formula, space group, functional, lowest zone-centre optic mode frequency (negative when imaginary) [cm-1]
trigonal Ga4SSeTe2, "P3m1, #156", LDA, 23.61